Computed values

Q: What does r2SCAN meta-GGA give for As<sub>2</sub>CaCr<sub>2</sub> (space group P-3m1) (remark: not the ground state)?
A: The density is 4.513 g cm⁻³, the mean distance to the closest neighbouring atom is 2.658 Å, the cell parameter a is 4.252 Å, the unit-cell parameter c is 6.906 Å and the mean Cr-site bond distance (CN = 4) is 2.560 Å.

Q: What does PET-OMat-S (machine-learned potential) give for CoNb<sub>10</sub>Rh (space group C2/m) (+3% biaxial strain in the (100) plane, other dimensions held) (remark: without LO-TO splitting)?
A: The highest Γ-point phonon frequency is 214 cm-1.